{"formula": "tetragonal Al₂GeSe", "sg": "I-42d, No. 122", "case": "vanadium atom occupying an Al lattice site", "xc": "r2SCAN with HSE06 band edges", "transition level above valence band (+1/0) [eV]": 0.19, "transition level below conduction band (+1/0) [eV]": 1.62, "transition level above valence band (0/-1) [eV]": 1.56, "transition level below conduction band (0/-1) [eV]": 0.25}
{"formula": "hexagonal cadmium telluride", "sg": "P6₄22, No. 181", "case": "Te vacancy", "xc": "r2SCAN+rVV10 with HSE06 band edges", "remark": "further charges may be stable", "transition level above valence band (+2/0) [eV]": 0.89, "transition level below conduction band (+2/0) [eV]": 0.03}
{"formula": "tetragonal Ca₂Ge₇O₁₆", "sg": "P-4b2, No. 117", "case": "O vacancy, 8i position, fractional coordinates 0.0, 0.38, 0.25", "xc": "DD-RSH-CAM", "remark": "further charges may be stable", "transition level above valence band (+2/0) [eV]": 4.54, "transition level below conduction band (+2/0) [eV]": 2.80}
{"formula": "triclinic YCuW₂O₈", "sg": "P-1, No. 2", "case": "F atom occupying an O lattice site, 2i position, fractional coordinates 0.49, 0.27, 0.07", "xc": "HSE06 hybrid DFT", "transition level above valence band (+1/0) [eV]": 1.15, "transition level below conduction band (+1/0) [eV]": 1.21}
{"formula": "monoclinic Sr₂GaSiP", "sg": "P2₁/m, No. 11", "case": "C atom occupying a P lattice site", "xc": "DD-RSH-CAM", "transition level above valence band (0/-1) [eV]": 0.29, "transition level below conduction band (0/-1) [eV]": 0.14}
{"formula": "monoclinic dibarium trisilicate", "sg": "P2₁/c, No. 14", "case": "F atom occupying an O lattice site, at (0.23, 0.23, 0.48) on a 4e lattice site", "xc": "r2SCAN with HSE06 band edges", "transition level above valence band (+1/-1) [eV]": 4.97, "transition level below conduction band (+1/-1) [eV]": 1.33}
{"formula": "Ba3(PO4)2", "sg": "R-3m", "case": "O vacancy, site 18h at 0.15 0.85 0.57", "xc": "r2SCAN with HSE06 band edges", "remark": "further charges may be stable", "transition level above valence band (+2/0) [eV]": 2.98, "transition level below conduction band (+2/0) [eV]": 4.02}
{"formula": "tetragonal Ag₂MgGeS₄", "sg": "I-4, No. 82", "case": "Al atom occupying a Ge lattice site", "xc": "r2SCAN with HSE06 band edges", "transition level above valence band (0/-1) [eV]": 0.25, "transition level below conduction band (0/-1) [eV]": 2.18}
{"formula": "4H-silicon carbide", "sg": "P6₃mc, No. 186", "case": "C-Ga pair (Cᵢ–Ga_Si)", "xc": "HSE06 hybrid DFT", "remark": "at or just beyond a band edge in HSE06", "transition level above valence band (+3/+1) [eV]": -0.06, "transition level below conduction band (+3/+1) [eV]": 3.20}
{"formula": "monoclinic BaB₂Se₄", "sg": "Cc, No. 9", "case": "F atom occupying a Se lattice site, 4a site at (0.1, 0.22, 0.53)", "xc": "r2SCAN+rVV10 with HSE06 band edges", "remark": "further charges may be stable", "transition level above valence band (+1/-1) [eV]": 2.44, "transition level below conduction band (+1/-1) [eV]": 0.48}
{"formula": "hexagonal Cs₃B₆H₁₂Se₄Br", "sg": "P6₃mc, No. 186", "case": "B antisite on the Se site", "xc": "HSE06 hybrid DFT", "transition level above valence band (+1/0) [eV]": 2.62, "transition level below conduction band (+1/0) [eV]": 3.00, "transition level above valence band (0/-1) [eV]": 2.97, "transition level below conduction band (0/-1) [eV]": 2.65}
{"formula": "NaTa3O8", "sg": "Ibam", "case": "Ta vacancy, site 8j at 0.24 0.26 0", "xc": "r2SCAN with HSE06 band edges", "remark": "further charges may be stable", "transition level above valence band (+3/+2) [eV]": 0.99, "transition level below conduction band (+3/+2) [eV]": 3.24, "transition level above valence band (+2/0) [eV]": 1.53, "transition level below conduction band (+2/0) [eV]": 2.70, "transition level above valence band (0/-1) [eV]": 1.91, "transition level below conduction band (0/-1) [eV]": 2.32}